[PBEsol] RuSi [No. 221], (111) biaxial tension, equal in-plane strains, zero out-of-plane normal stress (remark: past the first instability in r2SCAN): in-plane Cauchy stress (σ1 + σ2)/2 under 6% biaxial strain = 19.7 GPa, in-plane Cauchy stress (σ1 + σ2)/2 under 8% biaxial strain = 25.0 GPa, in-plane Cauchy stress (σ1 + σ2)/2 under 10% biaxial strain = 29.3 GPa, in-plane Cauchy stress (σ1 + σ2)/2 under 12% biaxial strain = 32.6 GPa, in-plane Cauchy stress (σ1 + σ2)/2 under 14% biaxial strain = 35.1 GPa, in-plane Cauchy stress (σ1 + σ2)/2 under 16% biaxial strain = 36.8 GPa
[r2SCAN] CdTe [No. 216], (100) biaxial tension, equal in-plane strains, zero out-of-plane normal stress: in-plane Cauchy stress (σ1 + σ2)/2 under 0.8% biaxial strain = 0.31 GPa, in-plane Cauchy stress (σ1 + σ2)/2 under 2% biaxial strain = 0.76 GPa, in-plane Cauchy stress (σ1 + σ2)/2 under 4% biaxial strain = 1.41 GPa, in-plane Cauchy stress (σ1 + σ2)/2 under 6% biaxial strain = 1.99 GPa, in-plane Cauchy stress (σ1 + σ2)/2 under 8% biaxial strain = 2.51 GPa, in-plane Cauchy stress (σ1 + σ2)/2 under 10% biaxial strain = 2.98 GPa
[RPBE] CoAl [No. 221], (100) biaxial tension, equal in-plane strains, zero out-of-plane normal stress (remark: past the first instability in r2SCAN): in-plane Cauchy stress (σ1 + σ2)/2 under 18% biaxial strain = 28.0 GPa, in-plane Cauchy stress (σ1 + σ2)/2 under 20% biaxial strain = 28.2 GPa, in-plane Cauchy stress (σ1 + σ2)/2 under 22% biaxial strain = 28.3 GPa, in-plane Cauchy stress (σ1 + σ2)/2 under 24% biaxial strain = 28.2 GPa, in-plane Cauchy stress (σ1 + σ2)/2 under 26% biaxial strain = 27.9 GPa, in-plane Cauchy stress (σ1 + σ2)/2 under 28% biaxial strain = 27.4 GPa
[r2SCAN] TaAl₃ [No. 139], D0₂₂, equal biaxial tensile strain within the (100) plane, zero stress along the plane normal (remark: past the first instability in r2SCAN): in-plane Cauchy stress (σ1 + σ2)/2 under 9% biaxial strain = 16.4 GPa, in-plane Cauchy stress (σ1 + σ2)/2 under 10% biaxial strain = 16.7 GPa, in-plane Cauchy stress (σ1 + σ2)/2 under 11% biaxial strain = 16.2 GPa, in-plane Cauchy stress (σ1 + σ2)/2 under 12% biaxial strain = 13.6 GPa
[r2SCAN] PtAl₂ [No. 225], C1 (fluorite) structure, balanced biaxial tensile strain in (110), out-of-plane lattice spacing relaxed (remark: past the first instability in r2SCAN): in-plane Cauchy stress (σ1 + σ2)/2 under 4% biaxial strain = 5.19 GPa, in-plane Cauchy stress (σ1 + σ2)/2 under 4.5% biaxial strain = 5.42 GPa, in-plane Cauchy stress (σ1 + σ2)/2 under 5% biaxial strain = 5.46 GPa, in-plane Cauchy stress (σ1 + σ2)/2 under 5.5% biaxial strain = 5.43 GPa, in-plane Cauchy stress (σ1 + σ2)/2 under 6% biaxial strain = 4.89 GPa